{"compound": "amorphous SiO2 surface with an OH density of 4.1 nm⁻²", "system": "reaction Ru(C6H6)(chd) → Ru(C6H6)* + chd (with further changes of bonds; Ru(C6H6)(chd) = (benzene)(1,3-cyclohexadiene)ruthenium), 1.45 nm² periodic slab model", "method": "rev-vdW-DF2//r2SCAN+rVV10", "remark": "r2SCAN+rVV10 missed its lab check on barriers; a lower path may exist; one patch of a glass that a learned potential made; other bonds change too; the products lie above the transition state; the slab has a lower form", "surface reaction barrier starting from the adsorbed state [eV]": 1.69, "apparent barrier (transition state vs. separated reactants) [eV]": 0.73}
{"compound": "Si(111) capped by a monolayer of H, one on each topmost Si", "system": "etch step (*Si)3SiH + HCl(g) → (*Si)3SiCl + H2(g) (HCl replacing H), in-plane supercell area: 1.15 nm2", "method": "rev-vdW-DF2//r2SCAN+rVV10", "remark": "r2SCAN+rVV10 missed its lab check on barriers", "E(TS) − E(adsorbed state) [eV]": 1.25, "energy of the transition state relative to the isolated reactants [eV]": 1.12, "ETS − E_products(ads) [eV]": 2.05, "overall barrier including desorption (largest rise from any state to a later one) [eV]": 1.25}